First-principles data

r²SCAN+U+rVV10 predicts that KTlCoI4 (P21/m) has a sizes of spin moments (with spin-orbit coupling, Co) of 2.57 μB. r2SCAN meta-GGA gives GdPb4Sb3O13 (R3m, rhombohedral) a sizes of spin moments (with spin-orbit coupling, Gd) of 6.81 μB and a net spin moment (with spin-orbit coupling) of 6.97 μB per formula unit. r²SCAN+U gives UTl3F8 (I4/mmm, tetragonal) a sizes of spin moments (with spin-orbit coupling, U) of 0.81 μB and a net spin moment (with spin-orbit coupling) of 0.93 μB per formula unit. r²SCAN+U+rVV10 gives VSnCl6 (P-31c, trigonal) a sizes of spin moments (with spin-orbit coupling, V) of 2.39 μB. r²SCAN+U predicts that ReNiBa2O6 (Fm-3m, cubic) has a sizes of spin moments (with spin-orbit coupling, Ni) of 1.74 μB, a sizes of spin moments (with spin-orbit coupling, Re) of 0.46 μB and a net spin moment (with spin-orbit coupling) of 2.96 μB per formula unit. r2SCAN meta-GGA predicts that Au3Mn (P63/mmc, hexagonal) has a sizes of spin moments (with spin-orbit coupling, Mn) of 4.35 μB. r2SCAN meta-GGA predicts that AuLa2Ge (Fm-3m, cubic) has a sizes of spin moments (with spin-orbit coupling, La) of 0.19 μB and a net spin moment (with spin-orbit coupling) of 0.80 μB per formula unit. r2SCAN meta-GGA predicts that NpPdCaO6 (P-31c, trigonal) has a sizes of spin moments (with spin-orbit coupling, Np) of 0.95 μB and a net spin moment (with spin-orbit coupling) of 0.94 μB per formula unit. r2SCAN meta-GGA gives AuPtF6 (P-1, triclinic) a sizes of spin moments (with spin-orbit coupling, Au) of 0.53 μB and a net spin moment (with spin-orbit coupling) of 0.94 μB per formula unit. r2SCAN meta-GGA gives BiEuO2F (P21/m, monoclinic) a sizes of spin moments (with spin-orbit coupling, Eu) of 6.41 μB and a net spin moment (with spin-orbit coupling) of 6.62 μB per formula unit. r²SCAN+U gives MoPuEu2O6 (C2/m, monoclinic) a sizes of spin moments (with spin-orbit coupling, Eu) of 6.41 μB, a sizes of spin moments (with spin-orbit coupling, Pu) of 3.43 μB, a sizes of spin moments (with spin-orbit coupling, Mo) of 1.63 μB and a net spin moment (with spin-orbit coupling) of 19.80 μB per formula unit. r2SCAN meta-GGA gives Sn3CrV12 (Pmmm, orthorhombic) a sizes of spin moments (with spin-orbit coupling, Cr) of 1.81 μB. r2SCAN meta-GGA gives PdCm2O4 (Cmce, orthorhombic) a sizes of spin moments (with spin-orbit coupling, Cm) of 6.10 μB. r2SCAN meta-GGA predicts that Ir2TlF11 (Ibam, orthorhombic) has a sizes of spin moments (with spin-orbit coupling, Ir) of 0.74 μB and a net spin moment (with spin-orbit coupling) of 3.42 μB per formula unit. r²SCAN+U predicts that W3VK2O12 (C2/m, monoclinic) has a sizes of spin moments (with spin-orbit coupling, V) of 0.78 μB. r2SCAN meta-GGA predicts that Pt3Ni2Co2 (C2/m, monoclinic) has a sizes of spin moments (with spin-orbit coupling, Co) of 2.15 μB, a sizes of spin moments (with spin-orbit coupling, Ni) of 0.86 μB, a sizes of spin moments (with spin-orbit coupling, Pt) of 0.29 μB and a net spin moment (with spin-orbit coupling) of 6.52 μB per formula unit.